First-principles data

Task: estimate the DFT (PBE) result for a sheet of Bi4Se3Te3 (on the lattice of Bi4S3Te3) (remark: without LO-TO splitting).
Answer: highest zone-center phonon frequency 166 cm⁻¹

Task: estimate the DFT (PBEsol) result for cubic O4 Si1 Zr1 (F-43m, #216) (under biaxial strain of -0.5% in the (110) plane).
Answer: energy relative to the unstrained cell 0.383 meV/atom and mean in-plane stress, positive in tension -0.526 GPa

Task: estimate the r2SCAN meta-GGA result for monoclinic ordered GeS0.375Se0.625 (C2/m, #12).
Answer: lattice constant a 13.54 Å, lattice constant b 7.817 Å, lattice constant c 6.781 Å, density 5.258 g/cm³, mean distance to the nearest neighbour 2.743 Å and β of the conventional cell 109.4 °

Q: What does DFT (PBE) give for orthorhombic B6 Ho2 Ni3 (Cmmm, #65)?
A: The volume is 10.4 Å³ per atom.

Task: estimate the DFT (PBE) result for hexagonal Al1 Co3 (P-6m2, #187) (cell parameters taken from FeCo3).
Answer: mean distance to the nearest neighbour 2.477 Å and mean distance from the Al site to its 12 nearest neighbours 2.519 Å

Q: What does DFT (PBE) give for LiBr (P63/mmc) (-3% biaxial strain in the (10-10) plane, other dimensions held)?
A: The static dielectric constant is 10.8.
In experiments on unstrained LiBr (NaCl type, Fm-3m), the static permittivity is 13.2 (infrared reflectivity oscillator fit).

Q: What does DFT (PBEsol) give for CdZnO2 (P3m1) (on the lattice of MgZnO2)?
A: The mean distance to the nearest neighbour is 1.950 Å and the mean distance from the Cd site to its 4 nearest neighbours is 2.063 Å.

Task: estimate the SevenNet-0 (machine-learned potential) result for trigonal C1 N1 Ti4 V2 (P-3m1, #164).
Answer: bulk modulus 154 GPa

Task: estimate the DFT (PBE) result for rock-salt TaC (Fm-3m, #225) (+1.5% uniaxial deformation along [111]) (remark: doubtful: it includes the strain energy of another functional's geometry).
Answer: energy relative to the unstrained cell 0.198 meV/atom

Q: What does PW91 give for tetragonal ordered In0.25Ga0.5Al0.25As (P-4m2, #115) (-2.4% uniaxial deformation along [100])?
A: The volume is 24.7 Å³ per atom.

Q: What does DFT (PBEsol) give for wurtzite GaAs (P63mc) (-1.6% uniaxial strain along [1-100])?
A: The mean transverse strain is 0.386 %.

Task: estimate the MACE-MPA-0 (machine-learned potential) result for InGa3O6 (Cm) (+3% biaxial strain in the (010) plane).
Answer: volume 12.4 Å³ per atom

Task: estimate the r2SCAN meta-GGA result for Pr2O3 (P-3m1).
Answer: largest spin moment on one atom 1.849 μB

Q: What does DFT (PBE) give for orthorhombic C6 Nb1 Ta5 (Cmmm, #65)?
A: The formation energy is -0.66 eV per atom.

Task: estimate the DFT-LDA result for Nb4CN3 (P-3m1) (-1.6% biaxial strain in the (11-20) plane).
Answer: density of states within about 0.2 eV of the Fermi level 0.297 states/eV per atom

Task: estimate the DFT (PBEsol) result for orthorhombic Hf1 O8 Ti2 V1 (Cmm2, #35) (under biaxial strain of -1% in the (100) plane).
Answer: lattice constant a 6.556 Å, lattice constant b 6.527 Å, lattice constant c 5.951 Å, density 5.910 g/cm³, mean distance to the nearest neighbour 1.938 Å and shortest distance from Hf to its first shell of neighbours 2.052 Å